First-principles data

Within ωB97X-D3(BJ), the abstraction reaction Si(CH3)4 + H → Si(CH2)(CH3)3 + H2 in the gas phase is found to have a d(C-H) for the reacting bond of reactant 1 of 1.10 Å, a first-reactant Mayer bond order for the C–H bond that undergoes reaction of 0.93 and a Hirshfeld (stockholder) charge on the carbon atom at the site of reaction in the first reactant of -0.24 e.

Within ωB97X-D3(BJ), the product complex of the gas-phase abstraction Al(C2H5)3 + O → Al(C2H4)(C2H5)2 + OH (triplet) is found to have a C-H bond length (bond that breaks during the reaction) of 3.98 Å, a Mayer bond order of the C–H bond broken in the reaction of 0.00, an O–H distance (bond formed in the reaction) of 0.96 Å and an O-H Mayer bond order (bond formed by the reaction) of 0.94.